Computed values

- Co2FeGe (P4/mmm): DFT-r2SCAN unscreened plasma energy of free electrons 5.61 eV, least unscreened plasma energy over polarisations 5.53 eV, lowest plasmon 18.28 eV, sunlight absorbed by an opaque piece 41 %, daylight through a 10 nm film 17 %, width of hyperbolic range 0.00 eV
- C₄₀H₂₆Br₂ (C2): r2SCAN+rVV10 elastic constant (C44) 4.6 GPa, elastic constant (C55) 4.3 GPa, elastic constant (C66) 3.3 GPa, elastic constant (C15) -3.6 GPa, elastic constant (C25) 0.8 GPa, elastic constant (C35) -0.4 GPa
- Mn1 S8 V4 (P6₃/mmc): DFT-r2SCAN mean spins as shares of the whole spin (Mn) 4.54 μB
- Ba2 Sr13 (P1̄): DFT-r2SCAN (remark: metallic, and in good metals electrons carry most of the heat) bulk over shear modulus 1.90, longitudinal sound speed 2.61 km/s, transverse sound speed 1.45 km/s, mean sound speed 1.62 km/s, Debye temperature 125 K, minimum lattice thermal conductivity 0.21 W/(m K)
- Ba4 Ga1 O1 (Pmn2₁): DFT-r2SCAN states at the Fermi level 0.56 per eV per atom
- S2 Sc1 Tl1 (R3̄m): r2SCAN shifted to the HSE06 gap calculated onset above band gap 1.81 eV, onset of direct absorption at 10 per μm 3.33 eV, direct absorption at 589 nm 0.00 per μm, efficiency of an ideal solar cell 0.5 μm thick by direct absorption 1.6 %
- In2 Pd3 Pt3 (Pmmm): DFT-r2SCAN resistivity times mean free path along worst axis 11.6 ×10⁻¹⁶ Ω m²
- C₁₅H₁₂ClN₃O₄ (Cc): r2SCAN+rVV10 field gradient Vzz (Cl) 34.8 ×10²¹ V/m², field gradient's asymmetry (Cl) 0.19, quadrupole coupling size (Cl) 68.8 MHz, highest NQR line (Cl) 34.6 MHz